Simulation summary

triclinic C8H12O4 (space group P-1, #2) by r²SCAN+D3(BJ) => computed minimum direct energy gap 3.729 eV
trigonal Re2VS4Se2 (space group P3m1, #156) by rev-vdW-DF2 => computed E_gap 0.00 eV
MgMnRh2 (space group Fm-3m), on the lattice of MgTaRh2 by r²SCAN => average distance from each atom to its closest neighbor 2.707 Å, average Mn-site bond length (8 nearest neighbors) 2.707 Å
Bi2S2Te (space group I4/mmm) by HSEsol => V/N 26.4 Å³/atom
hexagonal ordered Hf2Te0.5S0.5 (space group P-6m2, #187), P-6m2-ordered, unlike-pair fraction 0% by r²SCAN-L => average DOS within approximately ±0.4 eV of the Fermi level 0.413 states/eV per atom
tetragonal MoNi9As2 (space group P4/mmm, #123), +3.6% biaxial strain in (110), no Poisson relaxation by SevenNet-l3i5 (machine-learned potential) => energy relative to the unstrained structure 31.54 meV/atom, mean in-plane normal stress in the tension-positive convention 10.85 GPa
tetragonal Sr2RhPt3Si4 (space group P-4m2, #115) by WC => V/N 17.9 Å³/atom
monoclinic MnSn2O2Cl2 (space group C2/m, #12), uud state by DFT-LDA => magnetization M 0.24 μB per atom
orthorhombic In2CuMnS4 (space group Amm2, #38) by HSE => average DOS within approximately ±0.2 eV of the Fermi level 0.237 states/eV per atom, degree of spin polarisation around EF -60.31 %, maximum local spin moment 4.257 μ_B
CoCuSb3 (space group P63mc) by r²SCAN => V/N 20.2 Å³/atom
tetragonal CaMgNiGa2 (space group P4/mmm, #123) by TASK => average DOS within approximately ±0.2 eV of the Fermi level 0.377 states/eV per atom
MgHgTe2 (space group Pmn21), +0.75% uniaxial strain along [010] by HSE => computed E_gap 1.30 eV
orthorhombic CoVO4 (space group Cmmm, #65) by r²SCAN => lattice parameter a 6.167 Å, length of lattice vector b 6.247 Å, length of lattice vector c 2.829 Å, volumetric mass density 5.299 g/cm3, average distance from each atom to its closest neighbor 1.871 Å, minimum distance from O to its nearest neighbors 1.865 Å
orthorhombic CoNiCu3 (space group Imm2, #44), under 20 GPa pressure by GGA-PBEsol => magnetization M 0.35 μB per atom
monoclinic Sn3Ge5Si6 (space group Cm, #8) by DFT-LDA (remark: doubtful: it includes the strain energy of another functional's geometry) => ΔHf 0.08 eV atom⁻¹
orthorhombic Y4NiGa3 (space group Imm2, #44) by SevenNet-l3i5 (machine-learned potential) => K0 68 GPa